Formula; Space group; Case; Theory; Remark; Result; observed
Ba2Sr2Hf3ZrO12; P4mm; -; PBE; doubtful: it includes the strain energy of another functional's geometry; excess enthalpy over a mechanical mixture of P4/mmm BaSrHf2O6 and P4/mmm BaSrZr2O6 -0.048 meV per atom; -
B2NP; R3m; (11-20) surface, 7.2 Å film; PBEsol; -; "mean NN distance 1.630 Å; slab thickness between the outermost nuclei 6.614 Å; minimum nearest-neighbour distance 1.475 Å"; -
ZrHfO4 (010) surface; Pc, #7; 10.1 Å slab; BLYP; -; computed smallest direct gap 3.517 eV; -
KF (001) surface; Fm-3m, #225; 15.9 Å slab; HSE06@PBE; -; computed smallest direct gap 7.185 eV; bulk KF (rocksalt, Fm-3m): band gap = 10.9 eV (80 K, direct, Γ15(3/2)-Γ1 interband threshold, optical absorption)